Computed values

| Formula | Symmetry | Case | Functional | Remark | Electron affinity [eV] |
|---|---|---|---|---|---|
| CrSCl | Pmmn | freestanding sheet, layer number N = 1 | PBEsol+SOC | - | 5.75 |
| LaH2I | R-3m | freestanding sheet, 2-layer | r2SCAN+rVV10 | - | 3.76 |
| RaAs2O6(11-20) surface | P-31m | 9.9 Å thick | HSE06 | - | 3.02 |
| Hf3PtS8 | - | neutral S vacancy defect (site 4 of 4) in a sheet, 36-atom host supercell | r2SCAN | doubtful | 5.01 |
| Rb2Cd2SSe2(110) surface | C2/m | 8.1 Å thick | AM05 | - | 1.95 |
| KAuI4(001) surface | P2_1/c | 13.5 Å thick | HISS | - | 4.87 |
| Cs2SrZn2S4 | C2/m | (010) surface, 8.1 Å film | HISS | - | 2.15 |
| Ag2AlBO4(100) surface | I-4 | 7.2 Å thick | r2SCAN | - | 4.20 |
| Hf2CN4(10-11) surface | P-3m1 | 8.5 Å thick | r2SCAN+D3(BJ)-ATM | - | 2.60 |
| SrCoTeO5 | C2/c | (110) surface, 10.4 Å film | HSE06 | - | 2.94 |
| CdSnWO6(100) surface | P4_2nm | 7.3 Å thick | GAM | - | 4.86 |
| ordered Hf0.75Ti0.25Se2 | R-3m | freestanding sheet, 2-layer | HSE06+D3 | - | 5.11 |
| TaMoSe3Te | - | freestanding sheet | PBEsol | - | 5.07 |
| Bi2SSe2(010) surface | Pnma | 6.1 Å thick | PBEsol | - | 3.82 |
| SnF3(001) surface | Fm-3m | 13.0 Å thick | PBEsol | - | 5.09 |
| PbSn2Te3(100) surface | Immm | 11.2 Å thick | HSE06 | - | 4.20 |
| Y2ScAlO6(11-20) surface | R-3 | 8.2 Å thick | HSE03 | - | 2.01 |
| RbSb2Se4(001) surface | P-1 | 9.3 Å thick | r2SCAN | - | 3.29 |
| CeS2(100) surface | P4/nmm | 8.0 Å thick | r2SCAN | - | 6.25 |
| InTe | R-3m | freestanding sheet, layer number N = 1 | HSE06+D3 | - | 3.73 |
| GeSbTe | Pnna | freestanding sheet, 2-layer | r2SCAN+D3(BJ) | - | 3.92 |
| ErH3O3(0001) surface | P6_3/m | 3.5 Å thick | r2SCAN | not the ground state | 1.89 |
| Mg2CdZn2S5(100) surface | I-4m2 | 5.9 Å thick | AM05 | - | 3.09 |
| MgSnN2 | - | (100) surface slab, thickness ≈ 9 Å, indexed as {10-10} in the underlying hexagonal cell, Pb substituted for the outermost Sn | MGGAC | - | 4.73 |
| InAlSe2 | Cc | (010) surface, 4.3 Å film | HISS | - | 3.21 |
| Mn2ZrWO8(010) surface | Cmmm | 3.5 Å thick | r2SCAN | not the ground state | 6.01 |
| In8Te2Se3S3 | - | freestanding sheet | HISS | doubtful | 3.99 |
| MgNbRuAl(110) surface | F-43m | 4.4 Å thick | TASK | - | 3.86 |
| HgPtCl6 | C2/m | freestanding sheet, 3-layer | rVV10 | - | 5.78 |
| CaMnOS | Cmc21 | (100) surface, 9.4 Å film | r2SCAN | not the ground state | 2.41 |
| ordered Sn0.5Ge0.25Si0.25(010) surface | Pm | 10.6 Å film with H-terminated surfaces | r2SCAN | - | 3.52 |
| SnGeSi4(100) surface | I-4m2 | 8.0 Å film with H-terminated surfaces | optPBE-vdW | - | 3.67 |